First-principles data

Within r2SCAN, tetragonal BaMgPdSn₂ (space group No. 129) is found to have a shear modulus of elasticity of 30.3 GPa, a modulus of elasticity of 77.1 GPa, a ν of 0.27, a D_calc of 6.29 g/cm³, a modulus of hydrostatic compression of 56.0 GPa and a universal anisotropic index of 0.28. Within r2SCAN, orthorhombic La₂AgInS₅ (space group No. 36) is found to have a distance to the convex hull of 34 meV/atom, a cohesive energy of the solid of 4.72 eV per atom and a D_calc of 5.37 g/cm³. Within r2SCAN, tetragonal MgNi₂IrB (space group No. 123) (remark: metallic, and in good metals electrons carry most of the heat) is found to have a B/G of 2.04, a speed of sound (longitudinal) of 5.73 km/s, a shear sound velocity of 3.12 km/s, an average speed of sound of 3.48 km/s, a Debye temp. of 452 K and a κL,min of 1.3 W/(m·K). monoclinic Rb₃TlCl₆ (space group No. 14) was studied in r2SCAN+rVV10, where its ΔHf equals -1.83 eV per atom. triclinic Mg₃Mn₃O₄(BO₃)₂ (space group No. 1) was studied in r2SCAN+U, where its electron DOS effective mass equals 4.9 mₑ, its NC (300 K) equals 2.8e+20 per cm³, its gap to the next-higher conduction band in the same spin channel equals 0.20 eV, its separation between the spin-up and spin-down conduction band minima equals 0.00 eV, its hole effective mass mp* equals 5.6 mₑ and its hole DOS mass mdh equals 5.2 mₑ. cubic La₃IrBr₃ (space group No. 214) was studied in r2SCAN+rVV10, where its EFG Vzz (La) equals -4.34 ×10²¹ V/m², its ηQ(La) equals 0.97, its magnitude of the La quadrupole coupling constant equals 21.6 MHz, its highest ν_NQR(La) equals 4.16 MHz, its EFG Vzz (Br) equals 3.89 ×10²¹ V/m² and its ηQ(Br) equals 0.36. monoclinic MgVN₂ (space group No. 13) was studied in r2SCAN, where its ΔHf equals -1.18 eV per atom. monoclinic C₁₀H₇ClN₂O₂ (space group No. 4) was studied in r2SCAN+rVV10, where its electron DOS effective mass equals 5.6 mₑ, its NC (300 K) equals 3.3e+20 per cm³, its gap to the next-higher conduction band equals 0.00 eV, its hole effective mass mp* equals 7.9 mₑ, its hole DOS mass mdh equals 8.0 mₑ and its effective density of states at the valence band edge at 300 K equals 5.7e+20 per cm³. Within r2SCAN+U, monoclinic KCoFe(PO₄)₂ (space group No. 14) is found to have a Co magnetic moment of -2.60 μB and a Fe magnetic moment of 3.94 μB. Within r2SCAN, tetragonal CaCe₂S₂F₄ (space group No. 139) is found to have a theoretical band gap of 0.27 eV. Within r2SCAN, rhombohedral Rh₂AuIn₄ (space group No. 166) is found to have an unscreened free-electron (Drude) plasma energy of 5.09 eV, a lowest principal unscreened plasma frequency of 4.27 eV, a lowest-energy plasmon of 12.09 eV, a −Re(ε)/Im(ε) at a wavelength of 633 nm of 0.43, a percentage of solar radiation absorbed by an opaque slab of 33 % and a luminous transmittance of a 10 nm thick film of 27 %. hexagonal HfAgGa (space group No. 187) was studied in r2SCAN, where its Bader volume averaged over Hf sites equals 15.6 Å³, its Bader volume averaged over Ag sites equals 19.9 Å³ and its Bader volume averaged over Ga sites equals 17.9 Å³.